Computed values

We ran PBEsol on Ni6CuInAu4 (Pmm2) and found that its energy of formation is 0.13 eV per atom.

We ran PBEsol on HfTiN2 (P4/mmm) (remark: doubtful: it includes the strain energy of another functional's geometry) and found that its energy of formation is -2.13 eV per atom.